amorphous-phase InGaZnO4, O atom (bonded to 1 In, 1 Ga and 2 Zn; 3.29 Å from the defect) at an O vacancy holding two H (charge +2; as one H on metal and a hydroxyl; the missing O was bonded to 2 Ga and 1 Zn; nearest metals Ga at 1.8 Å, Ga at 1.9 Å, Zn at 2.5 Å, Zn at 3.9 Å and Ga at 3.9 Å)
functional: r2SCAN
remark: such values missed their lab check; a learned potential made the glass
electric quadrupole coupling constant C_Q of the O-17 nucleus: 3.76 MHz
EFG asymmetry parameter η: 0.46